DFT (PBEsol) gives Ru substituting for Al at the Σ5 (310)[001] symmetric tilt grain boundary in CsCl-type RhAl (one solute atom per 0.84 nm²) (remark: not checked against measurements; a lower, rearranged form isn't counted) a min E_seg vs. substitutional solute in bulk RhAl (E_seg < 0: segregation favored) of -1.17 eV.